Calculated properties

| crystal | space group | case | theory | remark | result |
|---|---|---|---|---|---|
| α-cristobalite SiO2(101) surface with a single-silanol density of 4.9 nm⁻² | - | reaction O-Y(C5H5)2* + O3 → O-Y(C5H5)(C5H5O3)* (oxidant's insertion; following O-H* + YCp3 → O-Y(C5H5)2* + CpH; the grafted Y is bonded to one O and one OH of the surface), A = 1.63 nm² per surface cell | HSE06-D3(BJ)//r²SCAN+rVV10 | not checked against measurements | reaction energy ΔE, separated reactants → product -1.17 eV |
| gas-phase proton-transfer reaction Hf(CH3O)4 + PH3 → Hf(CH3O)3(PH2) + CH3OH | - | - | transition-state theory with Eckart tunneling on ωB97M-V//ωB97X-D3(BJ) | this method missed its lab check on rates | base-10 logarithm of the limiting high-pressure rate constant k∞ in cm³ molecule⁻¹ s⁻¹ at 100 °C -28.2; base-10 logarithm of the limiting high-pressure rate constant k∞ in cm³ molecule⁻¹ s⁻¹ at 200 °C -24.9; base-10 logarithm of the limiting high-pressure rate constant k∞ in cm³ molecule⁻¹ s⁻¹ at 300 °C -22.7; base-10 logarithm of the limiting high-pressure rate constant k∞ in cm³ molecule⁻¹ s⁻¹ at 400 °C -21.1 |
| In-Ga-Zn oxide (amorphous, 1:4:1 metal atomic ratio) | - | O atom (neighbours Ga at 1.84 Å (which has 4 O), Ga at 1.90 Å (5 O), Ga at 1.91 Å (3 O); 2.96 Å from the defect) at an O vacancy (charge 0; the missing O was bonded to 1 In and 2 Ga; nearest metals Ga at 1.3 Å, Ga at 1.7 Å, In at 2.5 Å, Ga at 3.1 Å and Ga at 3.4 Å) | r²SCAN with a full core hole | such values missed their lab check; a learned potential made the glass | O K-edge NEXAFS onset shift referenced to the same atom without the defect -0.40 eV; change in oxygen K-edge X-ray absorption centroid energy from that of the same atom without the defect -0.05 eV |
| F on Sb's site in free-standing monolayer antimonene (buckled honeycomb) | - | - | dielectric-dependent range-separated hybrid r²SCAN | the same atoms are lower as another defect; such values missed their lab check | (+/0) donor level above the valence band 0.00 eV; (+/0) donor level below the conduction band 2.53 eV; ε(+1/0) − E_vac -5.63 eV; (0/−) acceptor level above the valence band 1.85 eV; (0/−) acceptor level below the conduction band 0.68 eV; ε(0/-1) − E_vac -3.78 eV |
| SiCl4 on Si-terminated NiSi2(111) with 13.0 preadsorbed Si atoms per nm² | - | in-plane cell area 1.15 nm² | RPBE//rev-vdW-DF2 | the same calculation in rev-vdW-DF2 missed its lab check on clean surfaces | Ead (negative = bound) 0.24 eV; coverage-induced change in adsorption energy from the clean surface (positive if weaker) 0.01 eV |
| the reaction CH3OH* → CH3O* + H* on Ir(211) precovered with 1.6 acac per nm² | - | 1.82 nm² cell, acac: acetylacetonate | r²SCAN+rVV10//rev-vdW-DF2 | the same calculation in rev-vdW-DF2 missed its lab check on clean surfaces' barriers; the layer has a lower arrangement that the search missed; the barrier may be too high, as the path starts above the reactants' lowest state; the search may have missed a lower arrangement of the layer; the clean surface's cell may differ in width | transition-state energy relative to that on the clean surface, both referenced to the gas phase 0.18 eV |
| the intermediate in the aqueous oxidation of the Si-Ge bond of Si(OH)3-GeH3 (a cluster model of SiGe) by H2SO5 | - | 3 further explicit waters, etchant at 1 mol/L, its parts already together, multistep oxidation; at this point: adduct | B3LYP-D4/C-PCM | - | Si–Ge(leaving group) distance 2.394 Å |
| dissociation of adsorbed Si3H8 into adsorbed SiH3SiHSiH3 and adsorbed H on the Si-terminated (011) surface of IrSi (b < a < c setting) precovered with 8.9 Cl per nm² | - | in-plane cell area 1.57 nm² | harmonic transition-state theory on r²SCAN+rVV10//rev-vdW-DF2 | the same calculation in rev-vdW-DF2 missed its lab check on clean surfaces' barriers; the layer rearranges into a higher form than its reference, and a lower one may exist | log10(k_rev/s⁻¹) at 300 °C, per site at unit coverages -2.9 |
| loss of one O atom from adsorbed CHCCHCHO to the Rh(100) surface, leaving CHCHCCH* and O* | - | - | harmonic transition-state theory on optB88-vdW//rev-vdW-DF2 | the same calculation in rev-vdW-DF2 missed its lab check on barriers | base-10 logarithm of the forward reaction rate constant in s⁻¹ at 200 °C 2.2; base-10 logarithm of the forward reaction rate constant in s⁻¹ at 300 °C 4.1; base-10 logarithm of the forward reaction rate constant in s⁻¹ at 400 °C 5.5; log10(k_rev/s⁻¹) at 300 °C, per site at unit coverages 2.4 |
| TaAl3 | I4/mmm, No. 139 | D0₂₂ lattice strained normal to the (100) plane, in-plane lattice parameters held fixed | RPBE | past the first instability in r2SCAN | Cauchy stress at 18% tensile strain 25.5 GPa; Cauchy stress at 21% tensile strain 26.4 GPa; Cauchy stress at 24% tensile strain 26.8 GPa; Cauchy stress at 27% tensile strain 26.7 GPa; Cauchy stress at 30% tensile strain 26.1 GPa |
| As on Ga's site with added H near the interface of Al2O3 on As-terminated In0.5Ga0.5As(001) | - | 2.3 Å inside the In0.5Ga0.5As from interface 1, where its top As-terminated (001) surface meets Al2O3 | HSE | one site in one model | net spin moment, q = -1 0.00 Bohr magnetons |
| 2H-WSe2 (P63/mmc) with 6.25% of the Se atoms replaced by Br (2.0×10²¹ cm⁻³) | - | bulk layered material, ordered neutral dopants, lattice constants fixed at pristine r2SCAN+rVV10 values, SOC neglected | HSE06 on r²SCAN+rVV10 geometries | not checked against measurements | ΔE of the lowest split CBM level (doped minus undoped) -0.504 eV; spectral weight (split conduction band edge, lowest level) 26 %; shift with doping of the next-to-lowest level of the split conduction band minimum (CBM) -0.232 eV; spectral weight of the first excited sublevel of the split conduction band minimum (CBM) 38 %; shift ΔE of the third-lowest CBM-derived level upon doping -0.127 eV; spectral weight of the third-lowest split conduction-band-edge level 19 % |
| bilayer of WSiGeN4 (N-Ge-N-W-N-Si-N from the bottom) on WSi2N4 in AbBcBbA CaAbAaC stacking | - | atomic planes listed from the bottom, A/B/C for anions, layers strained to share one in-plane unit cell | DFT-LDA | not checked against measurements | vacuum-aligned VBM (upper-side vacuum) -4.801 eV; conduction band minimum relative to the top vacuum level -3.409 eV |
| beryllium in place of an zirconium atom in amorphous Ni50Zr50 | - | unweighted average over sites | r²SCAN | not checked against measurements; a learned potential made the glass; only 2 sites gave a value | substitutional defect formation energy (bulk Be and bulk Zr reservoirs) 0.51 eV |
| interstitial H near the interface of amorphous Al2O3 on SnO(001) | - | on the a-Al2O3 side, 4.9 Å from interface 2, bonds: 1 O at charge +1, 2 Al at charge -1 | HSE06+D3(BJ) | one site in one model; this method missed its lab check | isotropic 1H hyperfine splitting constant of the atom bearing the most spin density, in the 0 charge state 1404.7 MHz |
| amorphous In-Ga-Zn oxide (In:Ga:Zn = 2:1:2) | - | defect-free | HSE06 ΔSCF on r²SCAN geometries | such values missed their lab check; a learned potential made the glass | change in mean BE(O 1s) − BE(Ga 2p), quenched minus crystalline β-Ga2O3, mean of 7 quenched samples -0.35 eV; change in mean BE(O 1s) − BE(Ga 2p), quenched minus crystalline β-Ga2O3, lowest of 7 quenched samples -0.43 eV; Δ⟨BE(O 1s) − BE(Ga 2p)⟩ vs crystalline β-Ga2O3, max over 7 quenched samples -0.27 eV; 1σ of Δ⟨EB(O 1s) − EB(Ga 2p)⟩ over 7 quenched samples 0.05 eV; change in mean BE difference (O 1s minus In 3d) relative to crystalline In2O3, 7-sample quench average 0.03 eV; sample-minus-crystalline In2O3 shift in the mean O 1s − In 3d binding-energy difference, min over 7 quenched samples -0.05 eV |
| SiGe (space group F-43m) doped with Mg to 1.5×10²¹ cm⁻³ (6.25% substitution of Ge) | - | ordered alloy, periodically repeated neutral dopants, lattice constants fixed at the undoped r2SCAN values, no SOC | LAK on r²SCAN geometries | not checked against measurements | calculated host Eg without dopants 1.112 eV |
| the aqueous equilibrium [VO(H2O)5]²⁺ + NH2OH ⇌ [VO(NH2OH)(H2O)4]²⁺ + H2O | - | ligand, in any protonation state: hydroxylamine | ωB97M-V/SMD//B3LYP-D4 with no outer waters | this method missed its lab check; the method's mean absolute error on like measurements is 9.3 log units | log K for binding at 25 °C 5.3; standard reaction Gibbs energy at 25 °C -30.2 kJ/mol |
| gas-phase silylation Ti(N(CH3)2)2Cl2 + Si2H6 → Ti(N(CH3)2)(SiH3)Cl2 + SiH3N(CH3)2 | - | - | PBE0-D3(BJ)//ωB97X-D3(BJ) | not checked against measurements | H(TS) − H(separated reactants) at 298 K on the singlet (S = 0) surface 92.0 kJ/mol |
| amorphous Ga-Zn oxide (Ga:Zn = 2:1) | - | O atom (neighbours Ga at 1.84 Å (which has 4 O), Ga at 1.84 Å (5 O), Zn at 2.05 Å (4 O)), defect-free, quenched sample 5, 1 eV broadening, energy scale calibrated to ZnO's measured peak | LAK with a full core hole on r²SCAN geometries | not checked against measurements; a learned potential made the glass | absolute height of the 1st of 2 peaks in the oxygen K-edge absorption spectrum 0.94 Mb; O K-edge XAS peak cross-section (peak 2 of 2) 0.99 Mb |
| amorphous Ga-Zn mixed oxide with a molar Ga-to-Zn ratio of 1:2 | - | Zn atom (bonded to 4 O; to 5 O without the defect; 2.70 Å from the defect) at interstitial H (charge -1; as a hydroxyl; nearest metals Zn at 2.2 Å, Zn at 2.4 Å, Zn at 2.4 Å, Zn at 2.4 Å and Zn at 2.7 Å) | r²SCAN | such values missed their lab check; a learned potential made the glass; metals trap two of the electrons, and in HSE06 such forms are almost never as stable as charge +1; includes a lasting rearrangement of the glass | QCC C_Q for Zn-67 -16.7 MHz; electric-field-gradient (EFG) asymmetry η 0.24 |
| NiAl | Pm-3m, No. 221 | cadmium diffusion via vacancies, substitutional on the Al site, paired with V_Al | PBEsol on r²SCAN geometries | not checked against measurements; in the lowest pair an atom of Ni has filled the Al vacancy and left its own site empty | solute–vacancy binding enthalpy at 0 K (positive when the pair is bound) 0.28 eV |
| 4H-SiC | P63mc, No. 186 | substitutional selenium impurity at the carbon site, 4H polytype, charge +1, spin 1/2, on the hexagonal site of C, about Cs symmetry, nucleus: Si with 4 C at 1.87 to 1.90 Å, 3.14 Å from the atom with the most spin, mean of 2 alike | HSE | rough, as it's sensitive to the k-mesh; the isotropic part lacks core polarization | isotropic HFCC of ²⁹Si -19.6 MHz; anisotropic ²⁹Si hyperfine constant b (A∥ = a + 2b) -1.29 MHz |
| MgO | - | substitutional nickel impurity at the magnesium site, charge -1, spin 1/2, about D2h symmetry, nucleus: Mg with 6 O at 2.05 to 2.11 Å, 4.2 Å from the atom with the most spin, mean of 2 alike | HSE | - | ²⁵Mg quadrupolar coupling constant CQ -1.98 MHz; EFG asymmetry (Vxx − Vyy)/Vzz 0.02; Voronoi atomic spin population ρ 0.003 electrons; site-projected net spin of s character (PAW sphere) 0.001 electrons; atomic p spin population ρp (PAW sphere) 0.001 electrons |